Simulation summary

We ran HSE06 hybrid DFT on BaRu2Ge2 (Fddd, No. 70) (r²SCAN geometry, a < b < c setting) and found that its average carrier speed at the Fermi level is 3.22 ×10⁵ m/s. We ran HSE06 hybrid DFT on La4C5Cl2 (C2/m, No. 12) (r2SCAN-relaxed structure, b < c < a) and found that its average carrier speed at the Fermi level is 5.51 ×10⁵ m/s. We ran r2SCAN with spin–orbit coupling on BaTl4 (C2/m, No. 12) (r2SCAN-relaxed structure, b < c < a) and found that its average carrier speed at the Fermi level is 4.97 ×10⁵ m/s. We ran DFT (PBEsol) on LuPtIn (P-62m, No. 189) (DFT-r2SCAN optimised crystal structure) and found that its average carrier speed at the Fermi level is 4.98 ×10⁵ m/s. We ran r2SCAN meta-GGA on SrPtSn (Pnma, No. 62) (r²SCAN meta-GGA geometry, axes labelled c, a, b from longest to shortest) and found that its average carrier speed at the Fermi level is 5.77 ×10⁵ m/s. We ran HSE06 hybrid DFT on Ni3Ti-type HfPt3 (DFT-r2SCAN optimised crystal structure) and found that its average carrier speed at the Fermi level is 6.62 ×10⁵ m/s. When delta′-Ti2N (DFT-r2SCAN optimised crystal structure) is calculated with HSE06 hybrid DFT, the average carrier speed at the Fermi level is 4.63 ×10⁵ m/s. When La3Sn7 (Cmmm, No. 65) (after r2SCAN structural relaxation, unit cell with a < c < b) is calculated with DFT (PBEsol), the average carrier speed at the Fermi level is 5.51 ×10⁵ m/s. We ran HSE06 hybrid DFT on Ni2Ge (Pnma, No. 62) (r²SCAN meta-GGA geometry, axes labelled c, a, b from longest to shortest) and found that its average carrier speed at the Fermi level is 6.28 ×10⁵ m/s. When LaRuSi3 (I4mm, No. 107) (DFT-r2SCAN optimised crystal structure) is calculated with HSE06 hybrid DFT, the average carrier speed at the Fermi level is 7.26 ×10⁵ m/s. We ran HSE06 hybrid DFT on Ta2Se (P4/nmm, No. 129) (DFT-r2SCAN optimised crystal structure) (remark: without dispersion, so weakly bound layers or chains may lie too far apart) and found that its average carrier speed at the Fermi level is 3.65 ×10⁵ m/s. We ran r2SCAN meta-GGA on PdCu4 (P4_2/m, No. 84) (DFT-r2SCAN optimised crystal structure) and found that its average carrier speed at the Fermi level is 8.21 ×10⁵ m/s. When Li2CdGe (Fm-3m, No. 225) (DFT-r2SCAN optimised crystal structure) is calculated with r2SCAN with spin–orbit coupling (remark: the lattice has imaginary phonons at 295 K in one or more functionals), the average carrier speed at the Fermi level is 10.0 ×10⁵ m/s. When SrAuCd (Pnma, No. 62) (r²SCAN meta-GGA geometry, axes labelled c, a, b from longest to shortest) is calculated with r2SCAN with spin–orbit coupling, the average carrier speed at the Fermi level is 5.68 ×10⁵ m/s. We ran DFT (PBEsol) on Sc3RuC4 (Immm, No. 71) (r²SCAN geometry, a < b < c setting) (remark: the lattice has imaginary phonons at 295 K in one or more functionals) and found that its average carrier speed at the Fermi level is 3.63 ×10⁵ m/s. We ran r2SCAN with spin–orbit coupling on Nb3Be2 (P4/mbm, No. 127) (DFT-r2SCAN optimised crystal structure) and found that its average carrier speed at the Fermi level is 3.78 ×10⁵ m/s. When BaIn2 (Imma, No. 74) (r²SCAN geometry, a < b < c setting) is calculated with r2SCAN meta-GGA, the average carrier speed at the Fermi level is 5.86 ×10⁵ m/s. When Hf2Ge (I4/mcm, No. 140) (DFT-r2SCAN optimised crystal structure) is calculated with r2SCAN with spin–orbit coupling, the average carrier speed at the Fermi level is 5.55 ×10⁵ m/s. When Y4C5 (Pbam, No. 55) (structure optimized with r2SCAN, axes chosen so that b > a > c) is calculated with HSE06 hybrid DFT, the average carrier speed at the Fermi level is 5.72 ×10⁵ m/s. We ran LAK on Li2RhGa (F-43m) (r2SCAN structure) and found that its average carrier speed at the Fermi level is 8.82 ×10⁵ m/s. We ran r2SCAN with spin–orbit coupling on Pt5ZnAs (P4/mmm, No. 123) (DFT-r2SCAN optimised crystal structure) and found that its average carrier speed at the Fermi level is 4.74 ×10⁵ m/s. When Zr5CuSn3 (P6_3/mcm, No. 193) (DFT-r2SCAN optimised crystal structure) is calculated with r2SCAN with spin–orbit coupling, the average carrier speed at the Fermi level is 2.81 ×10⁵ m/s. When MgZn2-type ScRe2 (DFT-r2SCAN optimised crystal structure) is calculated with r2SCAN with spin–orbit coupling, the average carrier speed at the Fermi level is 4.15 ×10⁵ m/s. We ran HSE06 hybrid DFT on cubic ReO3 (Pm-3m) (r2SCAN structure) and found that its average carrier speed at the Fermi level is 10.7 ×10⁵ m/s. When NaBa2O (Cmme, No. 67) (after r2SCAN structural relaxation, unit cell with a < c < b) is calculated with r2SCAN with spin–orbit coupling (remark: without dispersion, so weakly bound layers or chains may lie too far apart), the average carrier speed at the Fermi level is 4.62 ×10⁵ m/s. We ran r2SCAN meta-GGA on CsCl-type CaCd (DFT-r2SCAN optimised crystal structure) and found that its average carrier speed at the Fermi level is 9.07 ×10⁵ m/s. We ran r2SCAN meta-GGA on LaGa2 (P6/mmm, No. 191) (DFT-r2SCAN optimised crystal structure) (remark: the lattice has imaginary phonons at 295 K in one or more functionals) and found that its average carrier speed at the Fermi level is 5.63 ×10⁵ m/s. We ran DFT (PBEsol) on MgAu2Ga (P6_3/mmc, No. 194) (DFT-r2SCAN optimised crystal structure) and found that its average carrier speed at the Fermi level is 11.5 ×10⁵ m/s. We ran r2SCAN with spin–orbit coupling on HfCuGa (P6_3/mmc, No. 194) (DFT-r2SCAN optimised crystal structure) (remark: the lattice has imaginary phonons at 295 K in one or more functionals) and found that its average carrier speed at the Fermi level is 5.18 ×10⁵ m/s. When LaPdGa6 (P4/mmm, No. 123) (DFT-r2SCAN optimised crystal structure) is calculated with DFT (PBEsol), the average carrier speed at the Fermi level is 7.44 ×10⁵ m/s. When BaPdSb2 (Cmcm, No. 63) (after r2SCAN structural relaxation, unit cell with a < c < b) is calculated with r2SCAN with spin–orbit coupling (remark: without dispersion, so weakly bound layers or chains may lie too far apart), the average carrier speed at the Fermi level is 6.62 ×10⁵ m/s. We ran HSE06 hybrid DFT on L12 ScPd3 (Pm-3m, No. 221) (DFT-r2SCAN optimised crystal structure) and found that its average carrier speed at the Fermi level is 8.27 ×10⁵ m/s.